Computed values

Calculations on a free pair of neutral aluminum and bismuth atoms (spin treatment: unrestricted, state: lowest found) with scalar-relativistic PBE0 (remark: unlike r2SCAN's) yield a Nα − Nβ at R = 0.25 Å of 0.00, a Nα − Nβ at R = 0.3 Å of 0.00, a Nα − Nβ at R = 0.35 Å of 0.00 and a Nα − Nβ at R = 0.4 Å of 0.00.